{"compound": "BaMgAg2Ta2O8", "space_group": "P-3", "method": "N12", "lowest optical phonon frequency at Γ (imaginary shown as negative) [1/cm]": -43.31}
{"compound": "SrTiSb", "space_group": "I4/mmm", "method": "SevenNet-l3i5 (machine-learned potential)", "remark": "doubtful: it relaxed to a cell whose proportions differ from the given one's by over 8%", "lowest optical phonon frequency at Γ (imaginary shown as negative) [1/cm]": 63.87}
{"compound": "MoAl8", "space_group": "I4/mmm", "method": "r²SCAN", "lowest optical phonon frequency at Γ (imaginary shown as negative) [1/cm]": 124.2}
{"compound": "Pt2Co3", "space_group": "P-3m1", "method": "EAM (force field)", "lowest optical phonon frequency at Γ (imaginary shown as negative) [1/cm]": 100.8}
{"compound": "ordered In0.5Al0.5As", "space_group": "P3m1", "system": "-3% biaxial strain in the (11-20) plane", "method": "r²SCAN", "lowest optical phonon frequency at Γ (imaginary shown as negative) [1/cm]": 50.90}
{"compound": "C17Fe5PtO16", "space_group": "P-1", "method": "PET-OMat-S+D3(BJ) (machine-learned potential)", "lowest optical phonon frequency at Γ (imaginary shown as negative) [1/cm]": 16.64}
{"compound": "MgScAl6", "space_group": "P4/mmm", "method": "GGA-PBEsol", "lowest optical phonon frequency at Γ (imaginary shown as negative) [1/cm]": 140.1}
{"compound": "CaCoGe", "space_group": "P4/nmm", "method": "GGA-PBEsol", "lowest optical phonon frequency at Γ (imaginary shown as negative) [1/cm]": 129.2}
{"compound": "Al5NAs2P2", "space_group": "R3m", "method": "PET-OMat-S (machine-learned potential)", "lowest optical phonon frequency at Γ (imaginary shown as negative) [1/cm]": 53.01}
{"compound": "SrCu2GeSe4", "space_group": "P3221", "method": "MACE-MPA-0+D3(BJ) (machine-learned potential)", "lowest optical phonon frequency at Γ (imaginary shown as negative) [1/cm]": 28.88}
{"compound": "SrCu2Ga2", "space_group": "P4/nmm", "method": "r²SCAN", "lowest optical phonon frequency at Γ (imaginary shown as negative) [1/cm]": 34.36}
{"compound": "NaYSSe", "space_group": "R3m", "method": "SevenNet-l3i5 (machine-learned potential)", "lowest optical phonon frequency at Γ (imaginary shown as negative) [1/cm]": 103.8}